First-principles data

Calculations on a V$_\text{Al}$ center in Al$_{2}$Cu (space group I4/mcm) with r2SCAN + dilute-defect thermodynamics with r2SCAN vibrations (remark: this method missed its lab check on diffusion in compounds) yield a log10 c$_{eq}$ (per lattice site) at 400 °C, stoichiometric composition of -8.5, a log10 of the equilibrium defect concentration per lattice site at 400 °C with 0.2 at.% excess Al of -9.2 and a log10 of the equilibrium defect concentration per lattice site at 400 °C with 0.2 at.% excess Cu of -7.9.

With RPBE + dilute-defect thermodynamics with r2SCAN vibrations, we obtain for a V$_\text{Al}$ center in Al$_{3}$Zr (space group I4/mmm) (site of multiplicity 4 and symmetry 4mm, D023 structure) (remark: the same calculation in r2SCAN missed its lab check on diffusion in compounds) a log10 c$_{eq}$ (per lattice site) at 400 °C, stoichiometric composition of -10.7, a log10 of the equilibrium defect concentration per lattice site at 400 °C with 0.2 at.% excess Al of -13.1 and a log10 of the equilibrium defect concentration per lattice site at 400 °C with 0.2 at.% excess Zr of -8.7.

With r2SCAN + dilute-defect thermodynamics with r2SCAN vibrations, we obtain for Re on Al's site in Al6Re (space group Cmcm) (site of multiplicity 8 and symmetry ..m) (remark: not checked against measurements) a log10 c$_{eq}$ (per lattice site) at 400 °C, stoichiometric composition of -20.9, a log10 of the equilibrium defect concentration per lattice site at 400 °C with 0.2 at.% excess Al of -29.1 and a log10 of the equilibrium defect concentration per lattice site at 400 °C with 0.2 at.% excess Re of -11.3.

With RPBE + dilute-defect thermodynamics with r2SCAN vibrations, we obtain for an Al$_\text{Pt}$ center in Al$_{2}$Pt (space group Fm-3m) (remark: not checked against measurements) a log10 c$_{eq}$ (per lattice site) at 400 °C, stoichiometric composition of -9.6, a log10 of the equilibrium defect concentration per lattice site at 400 °C with 0.2 at.% excess Al of -2.9 and a log10 of the equilibrium defect concentration per lattice site at 400 °C with 0.2 at.% excess Pt of -13.6.

Calculations on a Si$_\text{i}$ center in Rh$_{2}$Si (space group Pnma) (Si-Rh dumbbell on Rh's site, lowest such form found) with RPBE + dilute-defect thermodynamics with r2SCAN vibrations (remark: not checked against measurements) yield a log10 c$_{eq}$ (per lattice site) at 400 °C, stoichiometric composition of -24.0, a log10 of the equilibrium defect concentration per lattice site at 400 °C with 0.2 at.% excess Rh of -28.9 and a log10 of the equilibrium defect concentration per lattice site at 400 °C with 0.2 at.% excess Si of -14.7.

Calculations on Si on Mo's site in Mo5Si3 (space group I4/mcm) (site of multiplicity 16 and symmetry m..) with PBEsol + dilute-defect thermodynamics with r2SCAN vibrations (remark: not checked against measurements) yield a log10 c$_{eq}$ (per lattice site) at 400 °C, stoichiometric composition of -14.1, a log10 of the equilibrium defect concentration per lattice site at 400 °C with 0.2 at.% excess Mo of -20.3 and a log10 of the equilibrium defect concentration per lattice site at 400 °C with 0.2 at.% excess Si of -7.7.

With PBEsol + dilute-defect thermodynamics with r2SCAN vibrations, we obtain for Ti_Si–Si_i defect pair in Si$_{2}$Ti (space group Cmcm) (lowest such form found) (remark: not checked against measurements) a log10 c$_{eq}$ (per lattice site) at 400 °C, stoichiometric composition of -39.4, a log10 of the equilibrium defect concentration per lattice site at 400 °C with 0.2 at.% excess Si of -44.8 and a log10 of the equilibrium defect concentration per lattice site at 400 °C with 0.2 at.% excess Ti of -31.0.

Calculations on a V$_\text{Lu}$ center in Al$_{3}$Lu (space group Pm-3m) with RPBE + dilute-defect thermodynamics with r2SCAN vibrations (remark: the same calculation in r2SCAN missed its lab check on diffusion in compounds) yield a log10 c$_{eq}$ (per lattice site) at 400 °C, stoichiometric composition of -8.7, a log10 of the equilibrium defect concentration per lattice site at 400 °C with 0.2 at.% excess Al of -3.4 and a log10 of the equilibrium defect concentration per lattice site at 400 °C with 0.2 at.% excess Lu of -15.8.

Calculations on an Al$_\text{Os}$ center in Al$_{3}$Os$_{2}$ (space group I4/mmm) with r2SCAN + dilute-defect thermodynamics with r2SCAN vibrations (remark: not checked against measurements; uses lower magnetic states in which it wasn't relaxed) yield a log10 c$_{eq}$ (per lattice site) at 400 °C, stoichiometric composition of -10.9, a log10 of the equilibrium defect concentration per lattice site at 400 °C with 0.2 at.% excess Al of -2.7 and a log10 of the equilibrium defect concentration per lattice site at 400 °C with 0.2 at.% excess Os of -19.0.

With RPBE + dilute-defect thermodynamics with r2SCAN vibrations, we obtain for a V$_\text{Zr}$ center in AlZr$_{3}$ (space group Pm-3m) (remark: the same calculation in r2SCAN missed its lab check on diffusion in compounds) a log10 c$_{eq}$ (per lattice site) at 400 °C, stoichiometric composition of -14.0, a log10 of the equilibrium defect concentration per lattice site at 400 °C with 0.2 at.% excess Al of -13.4 and a log10 of the equilibrium defect concentration per lattice site at 400 °C with 0.2 at.% excess Zr of -14.6.

With PBEsol + dilute-defect thermodynamics with r2SCAN vibrations, we obtain for Zr_Al–Al_i defect pair in AlZr (space group Cmcm) (lowest such form found) (remark: not checked against measurements) a log10 c$_{eq}$ (per lattice site) at 400 °C, stoichiometric composition of -23.5, a log10 of the equilibrium defect concentration per lattice site at 400 °C with 0.2 at.% excess Al of -26.3 and a log10 of the equilibrium defect concentration per lattice site at 400 °C with 0.2 at.% excess Zr of -20.6.

Calculations on a V$_\text{Al}$ center in Al$_{3}$Zr$_{4}$ (space group P6/mmm) with r2SCAN + dilute-defect thermodynamics with r2SCAN vibrations (remark: this method missed its lab check on diffusion in compounds; uses lower magnetic states in which it wasn't relaxed) yield a log10 c$_{eq}$ (per lattice site) at 400 °C, stoichiometric composition of -15.6, a log10 of the equilibrium defect concentration per lattice site at 400 °C with 0.2 at.% excess Al of -20.3 and a log10 of the equilibrium defect concentration per lattice site at 400 °C with 0.2 at.% excess Zr of -10.9.

With PBEsol + dilute-defect thermodynamics with r2SCAN vibrations, we obtain for interstitial Y in YSi (space group Cmcm) (in an open site, not as a dumbbell, lowest such form found) (remark: not checked against measurements) a log10 c$_{eq}$ (per lattice site) at 400 °C, stoichiometric composition of -44.1, a log10 of the equilibrium defect concentration per lattice site at 400 °C with 0.2 at.% excess Si of -51.4 and a log10 of the equilibrium defect concentration per lattice site at 400 °C with 0.2 at.% excess Y of -30.2.

With r2SCAN + dilute-defect thermodynamics with r2SCAN vibrations, we obtain for a V$_\text{Al}$ center in AlAu (space group P2$_{1}$/m) (site of multiplicity 2 and symmetry m, lowest such form found, cell with β = 92°) (remark: this method missed its lab check on diffusion in compounds) a log10 c$_{eq}$ (per lattice site) at 400 °C, stoichiometric composition of -5.7, a log10 of the equilibrium defect concentration per lattice site at 400 °C with 0.2 at.% excess Al of -7.5 and a log10 of the equilibrium defect concentration per lattice site at 400 °C with 0.2 at.% excess Au of -3.3.

With PBEsol + dilute-defect thermodynamics with r2SCAN vibrations, we obtain for a V$_\text{Al}$ center in Al$_{3}$Cu$_{2}$ (space group P-3m1) (site of multiplicity 2 and symmetry 3m.) (remark: the same calculation in r2SCAN missed its lab check on diffusion in compounds) a log10 c$_{eq}$ (per lattice site) at 400 °C, stoichiometric composition of -6.4, a log10 of the equilibrium defect concentration per lattice site at 400 °C with 0.2 at.% excess Al of -6.4 and a log10 of the equilibrium defect concentration per lattice site at 400 °C with 0.2 at.% excess Cu of -6.4.

With r2SCAN + dilute-defect thermodynamics with r2SCAN vibrations, we obtain for Si_Pd–Pd_i defect pair in PdSi (space group Pnma) (lowest such form found) (remark: not checked against measurements) a log10 c$_{eq}$ (per lattice site) at 400 °C, stoichiometric composition of -15.8, a log10 of the equilibrium defect concentration per lattice site at 400 °C with 0.2 at.% excess Pd of -19.9 and a log10 of the equilibrium defect concentration per lattice site at 400 °C with 0.2 at.% excess Si of -12.4.

With PBEsol + dilute-defect thermodynamics with r2SCAN vibrations, we obtain for Lu_Al–Al_i defect pair in Al$_{2}$Lu (space group Fd-3m) (lowest such form found) (remark: not checked against measurements) a log10 c$_{eq}$ (per lattice site) at 400 °C, stoichiometric composition of -30.4, a log10 of the equilibrium defect concentration per lattice site at 400 °C with 0.2 at.% excess Al of -35.3 and a log10 of the equilibrium defect concentration per lattice site at 400 °C with 0.2 at.% excess Lu of -25.5.

Calculations on a Ru$_\text{i}$ center in Ru$_{2}$Si (space group Pnma) (Ru-Ru dumbbell on Ru's site, oriented about ⟨010⟩) with r2SCAN + dilute-defect thermodynamics with r2SCAN vibrations (remark: not checked against measurements) yield a log10 c$_{eq}$ (per lattice site) at 400 °C, stoichiometric composition of -29.1, a log10 of the equilibrium defect concentration per lattice site at 400 °C with 0.2 at.% excess Ru of -27.5 and a log10 of the equilibrium defect concentration per lattice site at 400 °C with 0.2 at.% excess Si of -30.7.

Calculations on Co on Si's site in CoSi2 (space group Fm-3m) with r2SCAN + dilute-defect thermodynamics with r2SCAN vibrations (remark: not checked against measurements; the vibrations may not be converged with the k-points) yield a log10 c$_{eq}$ (per lattice site) at 400 °C, stoichiometric composition of -17.2, a log10 of the equilibrium defect concentration per lattice site at 400 °C with 0.2 at.% excess Co of -11.3 and a log10 of the equilibrium defect concentration per lattice site at 400 °C with 0.2 at.% excess Si of -21.3.

Calculations on a Si$_\text{i}$ center in RuSi (space group Pm-3m) (Si-Si dumbbell on Si's site, oriented about ⟨02-1⟩) with r2SCAN + dilute-defect thermodynamics with r2SCAN vibrations (remark: not checked against measurements) yield a log10 c$_{eq}$ (per lattice site) at 400 °C, stoichiometric composition of -43.9, a log10 of the equilibrium defect concentration per lattice site at 400 °C with 0.2 at.% excess Ru of -44.3 and a log10 of the equilibrium defect concentration per lattice site at 400 °C with 0.2 at.% excess Si of -43.5.

With RPBE + dilute-defect thermodynamics with r2SCAN vibrations, we obtain for a V$_\text{Mo}$ center in Al$_{8}$Mo$_{3}$ (space group C2/m) (site of multiplicity 2 and symmetry 2/m, cell with β = 101°) (remark: the same calculation in r2SCAN missed its lab check on diffusion in compounds) a log10 c$_{eq}$ (per lattice site) at 400 °C, stoichiometric composition of -11.3, a log10 of the equilibrium defect concentration per lattice site at 400 °C with 0.2 at.% excess Al of -4.2 and a log10 of the equilibrium defect concentration per lattice site at 400 °C with 0.2 at.% excess Mo of -17.6.

Calculations on Si_Rh–Rh_i defect pair in RhSi (space group P2$_{1}$3) (lowest such form found) with r2SCAN + dilute-defect thermodynamics with r2SCAN vibrations (remark: not checked against measurements) yield a log10 c$_{eq}$ (per lattice site) at 400 °C, stoichiometric composition of -33.4, a log10 of the equilibrium defect concentration per lattice site at 400 °C with 0.2 at.% excess Rh of -38.8 and a log10 of the equilibrium defect concentration per lattice site at 400 °C with 0.2 at.% excess Si of -27.9.

Calculations on Al vacancy in Al3Ti (space group I4/mmm) (site of multiplicity 2 and symmetry 4/mmm, D022 structure) with PBEsol + dilute-defect thermodynamics with r2SCAN vibrations (remark: the same calculation in r2SCAN missed its lab check on diffusion in compounds) yield a log10 c$_{eq}$ (per lattice site) at 400 °C, stoichiometric composition of -17.2, a log10 of the equilibrium defect concentration per lattice site at 400 °C with 0.2 at.% excess Al of -18.9 and a log10 of the equilibrium defect concentration per lattice site at 400 °C with 0.2 at.% excess Ti of -15.6.

With PBEsol + dilute-defect thermodynamics with r2SCAN vibrations, we obtain for interstitial Si in NiSi (space group Pnma) (in an open site, not as a dumbbell, lowest such form found) (remark: not checked against measurements) a log10 c$_{eq}$ (per lattice site) at 400 °C, stoichiometric composition of -23.8, a log10 of the equilibrium defect concentration per lattice site at 400 °C with 0.2 at.% excess Ni of -29.0 and a log10 of the equilibrium defect concentration per lattice site at 400 °C with 0.2 at.% excess Si of -17.7.